DFT results

Formula, Symmetry, Case, Theory, Remark, Result
CH3OH adsorbed on Rh(211) precovered with 9.4 CO per nm², -, 1.07 nm² cell, rev-vdW-DF2, this method missed its lab check on clean surfaces, adsorption energy (negative if bound) -0.76 eV; change in adsorption energy from the clean surface (positive if weaker) 0.06 eV
hydroxylated hexagonal La₂O₃(0001) surface at a coverage of 10.0 OH nm⁻², -, "C atom (in C4H13HfN2O; bonded to 3 H and N; one of 4 alike) of the adsorbed product of the step O-Hf(NMe2)3* + H2O → O-Hf(NMe2)2(OH)* + HNMe2 (earlier: Hf(NMe2)4 binds at O-H and loses NMe2 as HNMe2), coverage 0.83 per nm²", r2SCAN ΔSCF on r2SCAN+rVV10 geometries, "its lab check passed, but had no case like this; one of several forms of this termination; the surface is metastable, as it has a lower form; the product may have lower forms; a little less sure, as it converged slowly", "core-level C 1s binding energy (from the vacuum level of the adsorbate-free surface, calibrated to one measured line) 288.96 eV"
YAG (Y3Al5O12), Ia-3d, Sr on Y's site, hybrid DFT (HSE06), a further charge may be stable; not checked against measurements, lowest stable charge -1 e
bare (1̄11) surface of monoclinic ZrO₂, -, "reaction SiCl3* → SiCl2* + Cl* (further dissociation; following Si2Cl6 → SiCl3* + SiCl3*; the grafted Si is bonded to one O of the surface; SiCl3 = trichlorosilyl), 1.33 nm² cell", rev-vdW-DF2//r2SCAN+rVV10, not checked against measurements; the saddle covers only part of the step, activation barrier 0.76 eV; reverse barrier 0.83 eV